Crystal  Case  Functional  Remark  Segregation energy from a substitutional site in bulk Ru (negative if bound) [eV]
Cr at the symmetric [12̄10] tilt grain boundary with (101̄1) boundary plane in hcp Ru  solute on the Ru site 1.9 Å away from the interface plane, boundary area of 0.66 nm² per solute atom  r2SCAN meta-GGA  this method missed its lab check  -0.02